Simulation summary

thermal ALD of Ru on Ru(0001) from RuH2(PF3)4, then (CH3)2NNH2, doses: 10 Pa for 2 s then 100 Pa for 10 s, with 5 s purges | a mean-field microkinetic model on RPBE//rev-vdW-DF2 (worse than guessing on published processes) (remark: this model missed its lab check; no growth of Ru, with solid C favoured; that may be false, as this functional puts deposition too far uphill) | net Ru growth per cycle at 100 °C: 0.00 atoms/nm² | net Ru growth per cycle at 200 °C: 0.00 atoms/nm²